Formula, Case, Functional, Remark, Result
adlayer of Cp on Si-terminated C54-TiSi2(111), surface cell area 1.82 nm², RPBE//rev-vdW-DF2, not checked against measurements, "adsorbate formation energy averaged over the layer, 5.0 nm⁻², with chemical potentials set by CH4(g) and H2(g) 7.52 eV"
adsorbed layer of NH2 on Si-terminated Mo5Si3(110), surface cell area 1.01 nm², r²SCAN+rVV10//rev-vdW-DF2, not checked against measurements, "adsorbate formation energy averaged over the layer, 1.0 nm⁻², with chemical potentials set by NH3(g) and H2(g) -1.29 eV; adsorbate formation energy averaged over the layer, 4.0 nm⁻², with chemical potentials set by NH3(g) and H2(g) -1.04 eV; adsorbate formation energy averaged over the layer, 6.0 nm⁻², with chemical potentials set by NH3(g) and H2(g) -0.86 eV; adsorbate formation energy averaged over the layer, 8.0 nm⁻², with chemical potentials set by NH3(g) and H2(g) -0.67 eV; adsorbate formation energy averaged over the layer, 14.9 nm⁻², with chemical potentials set by NH3(g) and H2(g) -0.06 eV"
Mo/Si-terminated tetragonal MoSi2(110) surface with an adsorbed CH3C layer, surface cell area 1.25 nm², optB88-vdW//rev-vdW-DF2, not checked against measurements; the surface itself rearranges, "adsorbate formation energy averaged over the layer, 8.8 nm⁻², with chemical potentials set by CH4(g) and H2(g) 2.04 eV; adsorbate formation energy averaged over the layer, 9.6 nm⁻², with chemical potentials set by CH4(g) and H2(g) 2.19 eV; adsorbate formation energy averaged over the layer, 10.4 nm⁻², with chemical potentials set by CH4(g) and H2(g) 2.30 eV"
ruthenium (10-11) substrate carrying an adsorbed layer of atomic carbon, surface cell area 0.93 nm², rev-vdW-DF2, -, "adsorbate formation energy averaged over the layer, 1.1 nm⁻², with chemical potentials set by CH4(g) and H2(g) 0.50 eV; adsorbate formation energy averaged over the layer, 4.3 nm⁻², with chemical potentials set by CH4(g) and H2(g) 0.75 eV; adsorbate formation energy averaged over the layer, 5.4 nm⁻², with chemical potentials set by CH4(g) and H2(g) 0.92 eV; adsorbate formation energy averaged over the layer, 7.6 nm⁻², with chemical potentials set by CH4(g) and H2(g) 1.23 eV"
adlayer of Cp on Si-terminated ZrSi2(021) (axes c < a < b), surface cell area 0.92 nm², optB88-vdW//rev-vdW-DF2, not checked against measurements, "adsorbate formation energy averaged over the layer, 1.1 nm⁻², with chemical potentials set by CH4(g) and H2(g) 4.99 eV; adsorbate formation energy averaged over the layer, 2.2 nm⁻², with chemical potentials set by CH4(g) and H2(g) 5.13 eV; adsorbate formation energy averaged over the layer, 3.3 nm⁻², with chemical potentials set by CH4(g) and H2(g) 5.38 eV; adsorbate formation energy averaged over the layer, 4.4 nm⁻², with chemical potentials set by CH4(g) and H2(g) 5.57 eV"
adsorbed layer of CH3O on Si-terminated CoSi2(111), surface cell area 1.12 nm², r²SCAN+rVV10//rev-vdW-DF2, not checked against measurements; lies above a mixture of thinner and denser layers in rev-vdW-DF2, "E_f/adsorbate (mean) at 3.6 per nm², gas references CH4, H2O and H2 0.17 eV; E_f/adsorbate (mean) at 5.4 per nm², gas references CH4, H2O and H2 0.13 eV"
chlorine adatom layer on the silicon-terminated NiSi2(111) surface, surface cell area 1.15 nm², r²SCAN+rVV10//rev-vdW-DF2, not checked against measurements; the surface itself rearranges, "average formation energy per adsorbed species at 8.7 per square nanometre, relative to Cl2 in the gas phase -2.06 eV; average formation energy per adsorbed species at 9.5 per square nanometre, relative to Cl2 in the gas phase -1.96 eV; average formation energy per adsorbed species at 11.3 per square nanometre, relative to Cl2 in the gas phase -1.80 eV"
N(CH3)2 adsorbed on Si-terminated tetragonal WSi2(112), surface cell area 1.24 nm², rev-vdW-DF2, not checked against measurements; the surface itself rearranges, "E_f/adsorbate (mean) at 5.6 per nm², gas references CH4, NH3 and H2 1.06 eV; E_f/adsorbate (mean) at 6.4 per nm², gas references CH4, NH3 and H2 1.35 eV"
"atomic Al overlayer on Al3Ta(110), Al-terminated surface", surface cell area 1.4 nm², rev-vdW-DF2, not checked against measurements; lies above a mixture of thinner and denser layers in rev-vdW-DF2, "mean formation energy per adsorbate at 15.1 per nm², against Al(s) 0.02 eV"
adlayer of TiCp on N/Ti-terminated TiN(100), surface cell area 1.34 nm², r²SCAN+rVV10//rev-vdW-DF2, not checked against measurements; may include the slab's own magnetism, "E_form per adsorbate (mean, 3.7 nm⁻², reference states Ti(s), CH4(g), H2(g)) 5.00 eV"
CH3C(ads) on Mo(321), surface cell area 1.11 nm², r²SCAN+rVV10//rev-vdW-DF2, "a forced packing, past saturation", "adsorbate formation energy averaged over the layer, 13.5 nm⁻², with chemical potentials set by CH4(g) and H2(g) 2.45 eV"
"CHC(ads) layer on NiSi(010) (Ni/Si-term., b < a < c)", surface cell area 1.16 nm², optB88-vdW//rev-vdW-DF2, not checked against measurements; the surface itself rearranges, "adsorbate formation energy averaged over the layer, 1.7 nm⁻², with chemical potentials set by CH4(g) and H2(g) 2.59 eV; adsorbate formation energy averaged over the layer, 3.5 nm⁻², with chemical potentials set by CH4(g) and H2(g) 2.61 eV; adsorbate formation energy averaged over the layer, 4.3 nm⁻², with chemical potentials set by CH4(g) and H2(g) 2.77 eV; adsorbate formation energy averaged over the layer, 6.1 nm⁻², with chemical potentials set by CH4(g) and H2(g) 3.00 eV; adsorbate formation energy averaged over the layer, 6.9 nm⁻², with chemical potentials set by CH4(g) and H2(g) 3.07 eV; adsorbate formation energy averaged over the layer, 8.7 nm⁻², with chemical potentials set by CH4(g) and H2(g) 3.34 eV"